Calculations on rhombohedral Be2Zr3C4 (space group R-3m, rhombohedral) with r2SCAN+rVV10 yield a width of the spectral range with hyperbolic behavior of 0.00 eV, a C* (CIE L*C*h) of 3, a L* value of 67, an a* (redness/greenness) of 1, a b* component in CIE L*a*b* color space of 2 and a minimum principal-axis plasma energy ħω_p,min of 2.89 eV.